DFT results

We ran PET-OMat-S (machine-learned potential) on NaLiSeS (#156) and found that its ΔH_f is -0.8 eV atom⁻¹.